{"formula": "clean (111) surface of copper", "case": "intact adsorbed SiMe3Cl, at a coverage of 1.14/nm²", "xc": "r²SCAN on r²SCAN+rVV10 geometries", "work function with the adsorbate [eV]": 3.74}
{"formula": "one Bi atom on free-standing graphene with a divacancy whose 4 rim atoms are replaced by N and O in turn", "xc": "RPBE on r²SCAN+rVV10 geometries", "remark": "not checked against measurements; the highest hop lies on one face, not in the crossing", "barrier to pass through the sheet from where it lands [eV]": 1.39}
{"formula": "a-Al2O3 slab with 7.2 surface OH per nm²", "case": "MoO2Cl2 adsorbed on a full inhibitor layer of acetylacetone (enol) (bound by Hacac + OH* → C5H7O2* + H2O; 3.6 per nm²), slab cell with a surface area of 1.11 nm²", "xc": "transition-state theory on optB88-vdW//r²SCAN+rVV10", "remark": "not checked against measurements; one patch of a glass that a learned potential made; the slab has a lower form; with estimated vibrations", "log10 of the rate constant of molecular desorption in s⁻¹ (250 °C)": 12.7}
{"formula": "inward diffusion of N at the Ta(110) surface", "case": "1.6 N atoms/nm², from its most stable site on the surface to that up to 2.15 Å deep", "xc": "r²SCAN+rVV10 on rescaled rev-vdW-DF2 geometries", "overall barrier (without zero-point energy) [eV]": 1.50}
{"formula": "Σ11 (77-1)/(-5-57)[1-10] asymmetric tilt grain boundary in diamond-cubic Si", "xc": "r2SCAN meta-GGA", "remark": "not checked against measurements; a lower structure may exist; may depend on the cell's size", "work of separation to the crystal's plain, relaxed faces [J/m²]": 2.67}
{"formula": "reaction of NH3 with MoO2(OH)–OMoO2OH (model compound for MoO3) that cleaves the Mo–O linkage in aqueous solution", "case": "extra explicit waters: 3, etchant: 1 M, path: new group binds to the metal first", "xc": "ωB97M-V/C-PCM//B3LYP-D4", "remark": "this method missed its lab check; includes the metal's uptake of water; the metal may hold too few waters; forms with a further bridge, which can be much lower, were left out", "Gibbs energy of the reactant complex relative to the separated reactants (25 °C) [kJ/mol]": -48.6, "Gibbs energy of the first transition state relative to the separated reactants (Mo-N forms and H transfer, 25 °C) [kJ/mol]": 14.5, "Gibbs energy of the intermediate relative to the separated reactants (with the bond whole and a new group other than water on the metal, 25 °C) [kJ/mol]": -23.2, "Gibbs energy of the product complex relative to the separated reactants (25 °C) [kJ/mol]": 2.9}
{"formula": "coherently strained AlAs on GaAs(001)", "case": "interface (1)", "xc": "HISS", "remark": "the same calculation in HSE06 missed its lab check", "valence band offset (VBM of GaAs less that of AlAs) [eV]": 0.56}
{"formula": "clean β-Si3N4(0001) surface", "case": "Si atom (bonded to 3 C and N) of intact adsorbed SiMe3(NMe2), at a coverage of 0.67/nm²", "xc": "PBEsol ΔSCF on r²SCAN+rVV10 geometries", "remark": "not checked against measurements; the surface is metastable, as it has a lower form; at best metastable, as a reacted form is lower", "core-level Si 2p3/2 binding-energy shift (relative to Si bonded to N and 3 C in gaseous SiMe3(NMe2)) [eV]": 1.11}